Q: What does G0W0@ωB97X-D3(BJ)//ωB97X-D3(BJ) give for gaseous ReI4 (name: rhenium tetraiodide) (remark: not checked against measurements)?
A: The EB of occupied level 7 (numbered from the HOMO, degenerate levels grouped) is 10.6 eV, the EB of occupied level 8 (numbered from the HOMO, degenerate levels grouped) is 10.7 eV, the EB of occupied level 9 (numbered from the HOMO, degenerate levels grouped) is 10.8 eV, the EB of occupied level 10 (numbered from the HOMO, degenerate levels grouped) is 11.2 eV, the EB of occupied level 11 (numbered from the HOMO, degenerate levels grouped) is 11.2 eV and the EB of occupied level 12 (numbered from the HOMO, degenerate levels grouped) is 11.3 eV.

Task: estimate the G0W0@ωB97X-D3(BJ)//ωB97X-D3(BJ) result for gaseous TaF5(py) (name: pentafluoro(pyridine)tantalum) (remark: not checked against measurements).
Answer: EB of occupied level 7 (numbered from the HOMO, degenerate levels grouped) 14.5 eV, EB of occupied level 8 (numbered from the HOMO, degenerate levels grouped) 14.9 eV, EB of occupied level 9 (numbered from the HOMO, degenerate levels grouped) 15.2 eV, EB of occupied level 10 (numbered from the HOMO, degenerate levels grouped) 15.8 eV, EB of occupied level 11 (numbered from the HOMO, degenerate levels grouped) 16.2 eV and EB of occupied level 12 (numbered from the HOMO, degenerate levels grouped) 16.3 eV